First-principles data

S_Ge at the a-Ti₀.₃₃(Si,Ge)0.67/Si₀.₅Ge₀.₅ interface (layer 1, site 3, neighbors: 1 Ti + 2 Ge + 1 Si, sample 2) | r2SCAN (VASP, relaxed) | segregation energy from the bulk -1.49 eV | shift of the electron barrier -0.657 eV | volume added by the dopant 2.78 Å³